Cs2LiMnH6 (P-3), neutral Mn interstitial, 30-atom cell
functional: r²SCAN
maximum displacement of a host atom from its unrelaxed position: 1.271 Å